| compound | method | remark | thermochemical threshold energy at 0 K [eV] |
|---|---|---|---|
| gas-phase dissociative ionization e⁻ + ZnMe(NMe2) → Zn(NMe2)⁺ + CH3 + 2 e⁻ | ωB97M-V//ωB97X-D3(BJ) | not checked against measurements | 10.54 |
| dissociative ionization of gas-phase WHCl₃ by electron impact to give WHCl₂⁺ + Cl + 2e⁻ | ωB97M-V//ωB97X-D3(BJ) | not checked against measurements | 12.44 |
| gas-phase dissociative electron attachment e⁻ + PMe2(iPr) → PMe(iPr) + CH3⁻ | ωB97M-V//ωB97X-D3(BJ) | not checked against measurements | 3.14 |
| process e⁻ + Sb(OH)₂ → Sb(OH)⁻ + OH (DEA, gas phase) | B2GP-PLYP-D3(BJ)//ωB97X-D3(BJ) | not checked against measurements | 2.37 |